Computed values

The band of the Si-O stretch of OH bonded to Si (mixed with the Si-O stretch of O bonded to Hf and Si; the higher in wavenumber of 2 such; one mode per cell) at the reacting site after the step O-H* + O-HfI3* → (O)2HfI2* + HI (earlier: HfI4 binds at O-H and loses I as HI) on amorphous SiO2 with 4.1 OH/nm² (A_cell = 1.5 nm²) was studied in DFT-PBEsol (remark: such values missed their lab check in r2SCAN+rVV10; one small patch, and a learned potential made the glass; the product may have lower forms), where its harmonic vibrational frequency equals 1013 cm⁻¹.